Computed values

Crystal  Symmetry  Functional  C11 [GPa]  C12 [GPa]  C13 [GPa]  C33 [GPa]  C44 [GPa]  Frequency of the highest optical mode at Γ in the computed cell [cm-1]
NiPt2Te6  P-31m, trigonal  SevenNet-0 (machine-learned potential)  57.17  44.07  15.22  13.63  -4.29  173.8
InHgTlBr6  P312, trigonal  SevenNet-l3i5 (machine-learned potential)  26.18  17.77  9.01  11.07  4.95  152.7
Nb2PbBa2O8  R-3m, rhombohedral  MACE-MPA-0 (machine-learned potential)  82.92  35.91  58.54  164.3  -9.42  845.6
Ba3As2O2Se6  P-3m1, trigonal  MACE-MPA-0 (machine-learned potential)  19.48  30.90  19.48  74.41  1.14  767.6